We ran DFT-HSE06 on tetragonal (P42/nmc) ZrO2 with Sc on 9.38% of the cation sites and V on 9.38% of the cation sites (stress-free, one quasi-random Zr26Sc3V3O64 cell) (remark: not checked against measurements; the tetragonal cell is distorted, and is tetragonal only on average) and found that its pseudocubic lattice parameter, shortest axis is 5.043 angstrom, its intermediate axis length of the pseudocubic unit cell is 5.096 angstrom and its maximum pseudocubic lattice parameter is 5.212 angstrom.

When Hf<sub>0.5</sub>Zr<sub>0.5</sub>O<sub>2</sub> in the tetragonal P42/nmc phase with 6.25% aluminum and 6.25% tantalum substitution on the cation sublattice (0 GPa, Hf<sub>14</sub>Zr<sub>14</sub>Al<sub>2</sub>Ta<sub>2</sub>O<sub>64</sub> quasirandom supercell, single configuration) is calculated with DFT-HSE06 (remark: not checked against measurements; the tetragonal cell is distorted, and is tetragonal only on average), the pseudocubic lattice parameter, shortest axis is 5.056 angstrom, the intermediate axis length of the pseudocubic unit cell is 5.091 angstrom and the maximum pseudocubic lattice parameter is 5.253 angstrom.

We ran DFT-r2SCAN on antipolar orthorhombic (Pbca) HfO2 with Al on 12.5% of the cation sites and compensating vacancies on 3.12% of the O sites, with the dopants filling adjacent cation planes in turn, normal to the polar phase's a axis (variable-cell relaxation to zero stress, Hf<sub>28</sub>Al<sub>4</sub>O<sub>62</sub> supercell) (remark: not checked against measurements) and found that its pseudocubic lattice parameter, shortest axis is 4.990 angstrom, its intermediate axis length of the pseudocubic unit cell is 5.012 angstrom and its maximum pseudocubic lattice parameter is 5.185 angstrom.

We ran DFT-r2SCAN on antipolar orthorhombic Pbca HfO<sub>2</sub> with a barium cation fraction of 3.12% and a compensating oxygen-vacancy concentration of 1.56% of O sites (in-plane cell vectors of the polar phase's (111) plane scaled by +3% biaxial strain, own orientation of lowest energy, one special quasi-random Hf<sub>31</sub>BaO<sub>63</sub> cell) (remark: not checked against measurements) and found that its pseudocubic lattice parameter, shortest axis is 5.102 angstrom, its intermediate axis length of the pseudocubic unit cell is 5.149 angstrom and its maximum pseudocubic lattice parameter is 5.322 angstrom.